First-principles data

V2TiO7 [C2/m] / DFT (r2SCAN) / mean atomic volume: 11.9 Å3/atom